| crystal | functional | remark | log10 of the rate per molecule in s⁻¹ under 100 Pa of the co-reactant (200 °C) | log10 of the rate per molecule in s⁻¹ under 100 Pa of the co-reactant (300 °C) | log10 of the rate per molecule in s⁻¹ under 100 Pa of the co-reactant (400 °C) |
|---|---|---|---|---|---|
| gas-phase reaction V(OiPr)4 + NH3 → V(NH2)(OiPr)3 + iPrOH | transition-state theory on ωB97M(2)//PBE0-D3(BJ) | not checked against measurements; the barrier from the reactants' complex may be much higher | -6.1 | -4.7 | -3.7 |